First-principles data

Calculations on Li₂SrCu₂P₂ (R-3m) with DFT-HSE06 yield a calculated VBM–CBM gap of 0.00 eV. With r2SCAN, from the Fermi surface, we obtain for TaNi3 (Pmmn) an average unscreened plasma frequency of 3.56 eV.